First-principles data

W2MoSiGe5 in C2, No. 5 by GGA-PBEsol => minimum atomic pair distance r_min 2.596 Å
B2NAs in C2/m, No. 12 by GGA-PBEsol => minimum atomic pair distance r_min 1.442 Å
TiTaGe2Si2 in C2 by GGA-PBEsol => minimum atomic pair distance r_min 2.553 Å
In2GaAlN4 in Cm by GGA-PBE => minimum atomic pair distance r_min 1.889 Å
monoclinic indium germanate by GGA-PBE => minimum atomic pair distance r_min 1.759 Å
CuTe2Br in P21/c by GGA-PBE => minimum atomic pair distance r_min 2.480 Å
Au3CuSn4 in C2/m, No. 12 by GGA-PBE => minimum atomic pair distance r_min 2.647 Å
Sc3Ga2N5 in C2/m, No. 12 by DFT-LDA => minimum atomic pair distance r_min 2.049 Å
Pb6S3SeTe2 in C2/m, No. 12 by GGA-PBE => minimum atomic pair distance r_min 2.991 Å
Ni2Cu3Al5 in Cm, No. 8 by GGA-PBEsol => minimum atomic pair distance r_min 2.385 Å
BiSb (bismuth antimonide) in P2/m, No. 10 by GGA-PBEsol => minimum atomic pair distance r_min 2.925 Å
Al2Ge2O7 in C2/c, No. 15 by GGA-PBEsol => minimum atomic pair distance r_min 1.712 Å
Mg4Se3Te in Cm, No. 8 by GGA-PBEsol => minimum atomic pair distance r_min 2.564 Å
Ru2PtNi in Cm, No. 8 by GGA-PBEsol => minimum atomic pair distance r_min 2.567 Å
SiGeN2O in P2_1, No. 4 by DFT-LDA => minimum atomic pair distance r_min 1.620 Å
Mg2CdO3 in C2/m, No. 12 by GGA-PBEsol => minimum atomic pair distance r_min 2.085 Å
TaNbP2 in Cm, No. 8 by GGA-PBEsol => minimum atomic pair distance r_min 2.513 Å
Bi4PO4Cl in C2/m by GGA-PBE => minimum atomic pair distance r_min 2.206 Å
W2Cr5 in C2/m, No. 12 by GGA-PBEsol => minimum atomic pair distance r_min 2.427 Å
MgMnS2 in Cm, No. 8 by GGA-PBE (remark: not the ground state) => minimum atomic pair distance r_min 2.579 Å
Ga3Al3As3Bi2Sb in Cm, No. 8 by GGA-PBE => minimum atomic pair distance r_min 2.508 Å
YNbO4 (yttrium niobate) in P2_1, No. 4 by GGA-PBEsol => minimum atomic pair distance r_min 1.922 Å
ZnWO4 (zinc tungstate) in P2/c, No. 13 by GGA-PBE => minimum atomic pair distance r_min 1.813 Å
Cs2HfS3 in P2_1/m, No. 11 by GGA-PBEsol => minimum atomic pair distance r_min 2.394 Å
IrRh5 in C2/m, No. 12 by GGA-PBE => minimum atomic pair distance r_min 2.701 Å
IrCoGeSi in P2_1, No. 4 by GGA-PBE => minimum atomic pair distance r_min 2.376 Å
In2GaAl2As5 in Cm by GGA-PBEsol => minimum atomic pair distance r_min 2.448 Å
CoAgAs4 in P2_1/c, No. 14 by GGA-PBE => minimum atomic pair distance r_min 2.339 Å
In2AlPAs2 in Cm, No. 8 by GGA-PBE => minimum atomic pair distance r_min 2.378 Å
HfTiO4 (hafnium titanate) in Pc, No. 7 by DFT-LDA => minimum atomic pair distance r_min 1.825 Å
InGaSb2 in Cm, No. 8 by GGA-PBEsol => minimum atomic pair distance r_min 2.821 Å
Ti2N2O in Cc, No. 9 by GGA-PBE => minimum atomic pair distance r_min 1.859 Å